First-principles data

Compound	Space group	Case	Method	Remark	Result
free-standing slab model of the (110) surface of polar orthorhombic Pmn2_1 HfO2 containing 5 cation layers	-	indexed on a 3.4 × 5.1 × 3.8 Å cell, with 4 H2O taken up on each face per 47 Å² cell	r2SCAN+rVV10	this method missed its lab check	surface energy (mean of both faces, relative to the crystal and free H2O at 0 K) -0.35 J/m²; energy change from the bare film (per H2O taken up, negative if favorable) -1.464 eV
cubic Ni3Si	No. 221	B diffusing interstitially	r2SCAN + harmonic transition-state theory	not checked against measurements; most of the impurity would be trapped at vacancies, so a measured diffusivity would be lower	log10 of the diffusivity in m²/s (100 °C) -25.1; log10 of the diffusivity in m²/s (400 °C) -16.3; log10 of the diffusivity in m²/s (800 °C) -12.2; activation energy of diffusion (Arrhenius slope at 400 °C) 1.47 eV; log10 of the diffusion prefactor D0 in m²/s (400 °C) -5.3
intermediate in the aqueous oxidation of the Si-Si bond of Si(OH)3-SiH3 (a cluster model of silicon) by H2O2	-	4 further explicit waters, etchant at 1 mol/L, multistep oxidation; at this point: adduct	B3LYP-D4/C-PCM	-	Si-Si distance (bond to the leaving group) 2.374 Å
amidinate ligand loss Al(Me-amd)Cl2* → AlCl2* + Me-amd* on mixed Al/Co-terminated CoAl(110)	-	Me-amd: N,N'-dimethylacetamidinate	rev-vdW-DF2	-	Al-N distance in the transition state (breaking bond) 2.71 Å; magnitude of the transition state's imaginary frequency (rigid slab) 84 cm-1; net Bader charge on the adsorbate in the transition state -0.28 e; zero-point correction to the forward barrier 0.01 eV
gaseous AlCl2(OCH2CF3)	-	name: dichloro(2,2,2-trifluoroethoxo)aluminium	ωB97M-V without VV10//ωB97X-D3(BJ)	not checked against measurements	mean static electronic polarizability 11.6 Å³
surface-bound CCCCC on silicon-terminated tetragonal WSi2(112)	-	-	rev-vdW-DF2	the surface itself rearranges	shortest bond from adsorbate C to surface Si 1.83 Å; shortest bond from adsorbate C to surface W 2.26 Å; longest C-C bond length within the adsorbate 1.46 Å
gas-phase dissociative electron attachment e⁻ + MgCpH → MgCp + H⁻	-	-	ωB97M-V//ωB97X-D3(BJ)	not checked against measurements	thermochemical threshold energy at 0 K 2.39 eV
reaction WCl(OH)(g) + e⁻ → W(OH)⁺(g) + Cl⁻(g) + e⁻	-	-	PBE0-D3(BJ)//ωB97X-D3(BJ)	not checked against measurements; a ground state's spin is unsure	thermochemical threshold energy at 0 K 8.47 eV
decomposition of adsorbed Mo(CO)(NO) to adsorbed Mo(NO) and adsorbed CO on the Mo(321) surface	-	-	harmonic transition-state theory on optB88-vdW//rev-vdW-DF2	the same calculation in rev-vdW-DF2 missed its lab check on barriers; a lower path, on which other bonds change too, may exist	log10 of the forward rate constant in s⁻¹ (200 °C) 4.7; log10 of the forward rate constant in s⁻¹ (300 °C) 6.2; log10 of the forward rate constant in s⁻¹ (400 °C) 7.2
free-standing α-Al2O3 in the corundum structure (R-3c, (0001) slab, thickness = 7 cation layers)	-	indexed on a 4.8 × 4.8 × 13.0 Å cell, 2×2 cell, bare	r2SCAN+rVV10	not checked against measurements	surface energy (mean of both faces) 2.15 J/m²; energy relative to the bulk α (corundum, R-3c) phase 374.5 meV per cation; magnitude of the difference between its faces' vacuum levels 0.01 eV
D022 Al3Nb	No. 139	D022 structure	r2SCAN	not checked against measurements	product ρλ of resistivity and mean free path (constant mean free path, along a) 87.8 ×10⁻¹⁶ Ω m²; product ρλ of resistivity and mean free path (constant mean free path, along c) 62.9 ×10⁻¹⁶ Ω m²; product ρλ of resistivity and mean free path (constant mean free path, averaged over directions) 77.6 ×10⁻¹⁶ Ω m²
product-side complex on the gas-phase ligand-exchange pathway from TiBr4 + Al(CH3)3 to Ti(CH3)Br3 + Al(CH3)2Br	-	singlet	ωB97X-D3(BJ)	-	Ti-Br distance (bond that the reaction breaks) 2.61 Å; Ti-Br Mayer bond order (bond that the reaction breaks) 0.63; Al-C distance (bond that the reaction breaks) 4.95 Å; Al-C Mayer bond order (bond that the reaction breaks) 0.00; Ti-C distance (bond that the reaction forms) 2.04 Å; Ti-C Mayer bond order (bond that the reaction forms) 1.23
the (-312) twin boundary in β-Ga2O3	-	-	r2SCAN	a lower structure may exist	shortest Ga-Ga distance 2.78 Å; shortest Ga-O distance 1.81 Å; shortest O-O distance 2.49 Å
La-doped layered hexagonal AlN (8.33% of cation sites, layers held flat)	-	clamped to the wurtzite phase's (0001) plane at +3% biaxial strain, one quasi-random Al44La4N48 cell	PBEsol	not checked against measurements	energy relative to the wurtzite film 225.4 meV per formula unit
pristine TiN(100)	-	bis(cyclopentadienyl)ruthenium adsorbed on a full inhibitor layer of acetic acid (bound by AcOH → C2H3O2* + ½ H2; 5.6 per nm²), 1.78 nm² cell	transition-state theory on r2SCAN+rVV10	not checked against measurements; with estimated vibrations	Arrhenius activation energy of molecular desorption (250 °C) 0.43 eV; log10 of the prefactor of molecular desorption in s⁻¹ (250 °C) 16.3; log10 of the rate constant of molecular desorption in s⁻¹ (150 °C) 11.1; log10 of the rate constant of molecular desorption in s⁻¹ (250 °C) 12.1; log10 of the rate constant of molecular desorption in s⁻¹ (350 °C) 12.8
orthorhombic Pt3Ge2	No. 63	r2SCAN structure, axes a < c < b	r2SCAN + Boltzmann transport with a constant relaxation time	this method missed its lab check on Hall coefficients for a constant mean free path; a component's sign depends on the scattering that is assumed	ordinary weak-field Hall coefficient at 295 K (negative if electron-like) (field along a) -0.681 ×10⁻¹⁰ m³/C; ordinary weak-field Hall coefficient at 295 K (negative if electron-like) (field along b) -1.81 ×10⁻¹⁰ m³/C; ordinary weak-field Hall coefficient at 295 K (negative if electron-like) (field along c) -0.208 ×10⁻¹⁰ m³/C; ordinary weak-field Hall coefficient at 295 K (negative if electron-like) (averaged over directions) -0.899 ×10⁻¹⁰ m³/C
seventh transition state in the aqueous cleavage of the Si-N bond of Si(NH2)2F-NHSiH3 (a cluster model of silicon nitride) by water (helped by H2SO4)	-	3 further explicit waters, etchant at 1 mol/L, its parts already together, associative path; at this point: Si-O forms	ωB97M-V/SMD//B3LYP-D4	-	Si-N Wiberg bond order (bond to the leaving group) 0.53; intrinsic atomic orbital charge on the central Si 1.86 e; intrinsic atomic orbital charge on the leaving N -0.95 e; Si-O Wiberg bond order (forming bond) 0.05
amorphous SiOCN with 11 at.% H (Si40O40N18C10H14 model)	-	reaction Si-N + HCl → Si-Cl + H-N of one molecule with one Si-N bond, at one 1.72 Å bond picked as typical, with the attacked Si bonded to 2 O and 2 N, and the leaving N to 3 Si at angles of 122° and 127° to the bond	transition-state theory on r2SCAN+rVV10	not checked against measurements; the glass is a bond-switching model; the attacked bond doesn't fully break; no tunnelling or back reaction	log10 of the prefactor in s⁻¹ (including the zero-point term, 900 °C) 13.0
bare Cu(111) surface	-	reaction HfCp(OMe)3 → C8H13HfO3* + H* (by C-H scission; HfCp(OMe)3 = (cyclopentadienyl)trimethoxohafnium), 0.88 nm² cell	optB88-vdW//r2SCAN+rVV10	not checked against measurements	reaction energy (from the separated reactants to the adsorbed products, with the surface annealed) -0.60 eV
gaseous Ru(C2H4)(CO)⁺	-	cation of: carbonyl(ethylene)ruthenium	ωB97M-V//ωB97X-D3(BJ)	-	ground-state spin multiplicity 2
the gas-phase dissociative electron attachment e⁻ + TeO2 → TeO⁻ + O	-	-	CCSD(T)//ωB97X-D3(BJ)	not checked against measurements	thermochemical threshold energy at 0 K 2.22 eV
interstitially dissolved oxygen just under the stepped (10-15) face of ruthenium	-	1.0 O atoms/nm², most stable site up to 2.15 Å deep	rev-vdW-DF2	-	height of O above the clean surface's top atoms -1.27 Å; distance from O to the nearest Ru 1.94 Å; Bader charge of O -0.94 e
reaction Rh(acac)(CO)2* + O* → Rh(CH3C(O)CHC(CH2)O)(CO)2* + OH* on Rh(211)	-	acac: acetylacetonate	RPBE//rev-vdW-DF2	-	activation barrier from the separately adsorbed reactants 1.60 eV
clean Cu(111) surface versus an a-Ta2O5 surface with 4.7 OH groups per nm²	-	initial uptake of methoxo(methyl)bis(methylcyclopentadienyl)hafnium with no inhibitor, precursor at 10 Pa	transition-state theory on optB88-vdW//r2SCAN+rVV10 (no better than guessing on published processes)	r2SCAN+rVV10 missed its lab check on sticking probabilities; first steps on ideal surfaces, not a film's selectivity; one patch of a glass that a learned potential made; the limits are for a further step that takes 1 s or no time; the slab has a lower form; this approach missed its lab check on selectivity; uptake on Cu(111) may be too high	lower limit of log10 of the uptake rate on Cu(111) over that on Ta2O5 (150 °C) -10.3; lower limit of log10 of the uptake rate on Cu(111) over that on Ta2O5 (250 °C) -9.7; lower limit of log10 of the uptake rate on Cu(111) over that on Ta2O5 (350 °C) -9.3; upper limit of log10 of the uptake rate on Cu(111) over that on Ta2O5 (150 °C) -2.1; upper limit of log10 of the uptake rate on Cu(111) over that on Ta2O5 (250 °C) -3.1; upper limit of log10 of the uptake rate on Cu(111) over that on Ta2O5 (350 °C) -3.7